{"formula": "Pt", "sg": "Fm-3m", "case": "Hf on Pt's site at the top of the slip by 1/6[11-2] on (111)", "xc": "PBEsol on r²SCAN geometries", "remark": "not checked against measurements", "E_seg at the site nearest the fault plane, negative for binding [eV]": -0.114, "segregation energy at the lowest-energy site near the fault (negative = bound) [eV]": -0.135}
{"formula": "NiAl", "sg": "Pm-3m, no. 221", "case": "substitutional V on the Al sublattice at an anti-phase boundary on (112), fault vector 1/2[11-1]", "xc": "RPBE on r²SCAN geometries", "remark": "not checked against measurements; the guest's magnetic state differs between sites", "E_seg at the site nearest the fault plane, negative for binding [eV]": -0.276}